First-principles data

With EV93, we obtain for Mn6ZnSn (Pm) a magnetic moment of 0.06 μB per atom. Calculations on Fe6In2SnPb3 (No. 44) (at p = 3 GPa) with HSE06 (remark: not the ground state) yield a magnetic moment of 1.36 μB per atom. Calculations on ZnMoCl6 (R-3) with r2SCAN yield a magnetic moment of 0.25 μB per atom. Calculations on RaFe2Bi2 (No. 139) with MS-PBEl yield a magnetic moment of 1.04 μB per atom. With PBEsol+SOC, we obtain for Ce2Rh3Al (No. 166) (lattice parameters set to La2Rh3Al values) a magnetic moment of 0.11 μB per atom. Calculations on Pd3NiAu2 (P4/mmm) (spins alternating (001) planes) with BLYP yield a magnetic moment of 0.00 μB per atom. Calculations on MnSi6 (No. 63) (lattice parameters set to MnAl6 values) with PBEsol yield a magnetic moment of 0.19 μB per atom. Calculations on MnCoSe2 (No. 115) with LDA (remark: doubtful) yield a magnetic moment of 0.31 μB per atom. With LDA, we obtain for SrMn7O12 (No. 204) ((001) biaxial strain, ε = -3%) a magnetic moment of 1.29 μB per atom. Calculations on MnAuLi (No. 107) (120° spiral magnetic order) with BLYP yield a magnetic moment of 0.00 μB per atom. With r2SCAN, we obtain for Co7Ag (No. 225) a magnetic moment of 1.65 μB per atom. With LDA, we obtain for Sc4PtCo2Ga (No. 166) a magnetic moment of 0.00 μB per atom.